With B2GP-PLYP-D3(BJ)//ωB97X-D3(BJ), we obtain for the gas-phase dissociative ionization e⁻ + ScCl2(SH) → ScCl2⁺ + SH + 2 e⁻ (remark: not checked against measurements) an E_th (thermochemical, 0 K) of 11.12 eV.
With r²SCAN-D4//ωB97X-D3(BJ), we obtain for the gas-phase ion-pair formation e⁻ + NiCl → Ni⁺ + Cl⁻ + e⁻ (remark: not checked against measurements; the double hybrid and the other functionals disagree) an E_th (thermochemical, 0 K) of 8.51 eV.
Calculations on the gas-phase ion-pair formation e⁻ + BiF → Bi⁺ + F⁻ + e⁻ with ωB97M-V//ωB97X-D3(BJ) (remark: not checked against measurements; an atom's spin-orbit lowering may be too small) yield an E_th (thermochemical, 0 K) of 7.84 eV.
Calculations on the gas-phase dissociative electron attachment e⁻ + TaMe3 → TaMe2 + CH3⁻ with B2GP-PLYP-D3(BJ)//ωB97X-D3(BJ) (remark: not checked against measurements; a ground state's spin is unsure; spin-contaminated) yield an E_th (thermochemical, 0 K) of 3.16 eV.
With ωB97M-V//ωB97X-D3(BJ), we obtain for the gas-phase EI fragmentation AuCl(PH3) + e⁻ → [Au(PH3)]⁺ + Cl + 2e⁻ (remark: not checked against measurements) an E_th (thermochemical, 0 K) of 10.93 eV.
Calculations on dissociative ionization of gaseous SiF2 into SiF + F⁺ + 2 e⁻ by electron impact with PBE0-D3(BJ)//ωB97X-D3(BJ) (remark: not checked against measurements) yield an E_th (thermochemical, 0 K) of 23.82 eV.
With B2GP-PLYP-D3(BJ)//ωB97X-D3(BJ), we obtain for the gas-phase dissociative ionization e⁻ + SiH2(NSi2H6) → SiH2⁺ + NSi2H6 + 2 e⁻ (remark: not checked against measurements) an E_th (thermochemical, 0 K) of 12.77 eV.
With PBE0-D3(BJ)//ωB97X-D3(BJ), we obtain for the gas-phase dissociative electron attachment e⁻ + Hhfac → CF3C(OH)CC(O)CF3 + H⁻ (parent molecule: hexafluoroacetylacetone (enol)) (remark: not checked against measurements) an E_th (thermochemical, 0 K) of 4.36 eV.
Calculations on the gas-phase ion-pair formation e⁻ + Ir(EtCp)(C2H4) → Ir(EtCp)⁻ + C2H4⁺ + e⁻ with PBE0-D3(BJ)//ωB97X-D3(BJ) (remark: not checked against measurements) yield an E_th (thermochemical, 0 K) of 12.24 eV.
With B2GP-PLYP-D3(BJ)//ωB97X-D3(BJ), we obtain for the gas-phase ion-pair formation e⁻ + Ru(acac)2(CO) → Ru(acac)2⁻ + CO⁺ + e⁻ (acac: acetylacetonato) (remark: not checked against measurements) an E_th (thermochemical, 0 K) of 14.69 eV.
With B2GP-PLYP-D3(BJ)//ωB97X-D3(BJ), we obtain for the gas-phase dissociative electron attachment e⁻ + AlMe2I → AlMeI + CH3⁻ (remark: not checked against measurements) an E_th (thermochemical, 0 K) of 3.44 eV.
With B2GP-PLYP-D3(BJ)//ωB97X-D3(BJ), we obtain for the gas-phase EI fragmentation SiHFClI + e⁻ → [SiHFI]⁺ + Cl + 2e⁻ (remark: not checked against measurements) an E_th (thermochemical, 0 K) of 12.35 eV.